DFT results

Task: estimate the DFT-r2SCAN result for a two-dimensional (2D) nanosheet of AmOI (remark: doubtful).
Answer: lowest zone-center optical phonon frequency (negative if imaginary) 47.65 cm^-1

Task: estimate the DFT-PBEsol result for ScMn2 intermetallic in #227.
Answer: lowest zone-center optical phonon frequency (negative if imaginary) 143.4 cm^-1

Task: estimate the DFT-PBEsol result for TaSiP in #129.
Answer: lowest zone-center optical phonon frequency (negative if imaginary) 96.33 cm^-1

Q: What does r2SCAN+D3(BJ) give for C34H42N6NiS4 in #2 (under an applied pressure of 3 GPa)?
A: The lowest zone-center optical phonon frequency (negative if imaginary) is 31.43 cm^-1.

Task: estimate the SevenNet-0 (machine-learned potential) result for yttrium cobalt platinum silicide (Y2CoPt3Si4) in #115.
Answer: lowest zone-center optical phonon frequency (negative if imaginary) 53.13 cm^-1

Task: estimate the DFT-PBEsol result for Fe2BC3 in Fmm2.
Answer: lowest zone-center optical phonon frequency (negative if imaginary) 105.9 cm^-1

Q: What does DFT-r2SCAN give for cadmium gallium bismuth oxide (Cd2GaBiO6) in #146?
A: The lowest zone-center optical phonon frequency (negative if imaginary) is 95.76 cm^-1.

Q: What does DFT-PBEsol give for Zr2CoPtCu2Sn2 in #115?
A: The lowest zone-center optical phonon frequency (negative if imaginary) is 25.08 cm^-1.

Task: estimate the DFT-PBEsol result for Mg2ScTiIr2Zn2 in #115.
Answer: lowest zone-center optical phonon frequency (negative if imaginary) 57.72 cm^-1

Task: estimate the GFN1-xTB (tight binding) result for Al6PAs5 in #146.
Answer: lowest zone-center optical phonon frequency (negative if imaginary) 47.64 cm^-1

Q: What does DFT-PBEsol give for iron cadmium silicide (Fe2CdSi) in #123?
A: The lowest zone-center optical phonon frequency (negative if imaginary) is 120.9 cm^-1.

Q: What does MACE-MPA-0 (machine-learned potential) give for Pd5Co2Sn intermetallic in #139?
A: The lowest zone-center optical phonon frequency (negative if imaginary) is 80.56 cm^-1.